Task: estimate the PBEsol result for RbAsTe2 (space group R3m, #160) (remark: doubtful).
Answer: relative permittivity ε_r (electronic contribution, averaged over directions) 15.94 and n_∞ (orientational average) 3.992

Q: What does optPBE-vdW give for Sc2In2N (space group R-3m, #166)?
A: The ΔH_f is -0.97 eV/atom.